Bi2HgO4 [C2/m] / r²SCAN+rVV10 / net moment: 0.0 μB per atom
tin dioxide [I4/m] / r2SCAN meta-GGA / net moment: 0.0 μB per atom
CsBiO2 [C2/c], temperature: 300 / Boltzmann equation in PET-MAD, on a structure that the potential relaxed and DFT didn't / share of the lattice thermal conductivity that is tunnelling between modes at 300 K by the Boltzmann equation in a learned potential: 10 % / share of the heat-carrying phonons' scattering that is by four-phonon collisions at 300 K by the Boltzmann equation in a learned potential: 15 % / free path beyond which half of the heat is carried at 300 K by the Boltzmann equation in a learned potential: 11.8 nm
K2NaBi [P6_3/mmc] / r²SCAN+rVV10 / density: 3.33 g/cm³ / energy above competing phases: -10 meV/atom / cohesive energy: 1.91 eV/atom
LaPaO4 [R-3m] / r2SCAN meta-GGA / energy above competing phases: -139 meV/atom
Dy2CuP2 [P6_3/mmc] / r2SCAN meta-GGA (remark: 4f levels left out) / calculated band gap: 0.0 eV
c-sodium tetraselenophosphate / r2SCAN meta-GGA / energy above competing phases: -21 meV/atom
Zn5SbTe3Br [P1] / r²SCAN with spin-orbit coupling / split-off energy of the valence edge in r2SCAN: 0.653 eV / spin splitting at the valence edge in r2SCAN: 4 meV / Rashba coefficient of the valence edge in r2SCAN: 0.17 eV Å / share of the valence edge's spins on one axis in r2SCAN: 97 % / overall share of the valence edge's spins on one axis in r2SCAN: 96 %
Zr3As2Se [Immm] / r2SCAN meta-GGA / volume: 21 Å³ per atom
Ra2SrBr6 [P-6] / r²SCAN+rVV10 (remark: without LO-TO splitting) / top optical phonon: 143 cm⁻¹
LiTiN3 [R-3m] / r²SCAN+D4 / volume: 10 Å³ per atom
Th2Ru [I4/mcm] / GGA-PBEsol / density: 12.82 g/cm³ / states at Fermi level: 0.97 per eV per atom
LaRu2Si2 [I4/mmm] / GGA-PBEsol / resistivity at 300 K: 15 μΩ cm
Tl3Se4 [Fd-3m] / r2SCAN meta-GGA / volume: 30 Å³ per atom
Tl3OCl [R-3] / HSE06 hybrid DFT / energy of formation: -0.6 eV per atom
ZrAu2Cd [Fm-3m] / the learned potential PET-MAD, at its own relaxed structure and not DFT's / volume in a learned potential, at its own relaxed structure: 19.19 Å³ per atom / formation energy in a learned potential, at its own relaxed structures: -0.496 eV per atom / energy above rivals in a learned potential, at its own relaxed structures: -14 meV per atom